At the r²SCAN level, Y(HCO₂)₃ (yttrium(III) formate) [R3m] shows a lattice vibrational entropy at 50 K of 9 J/(mol K).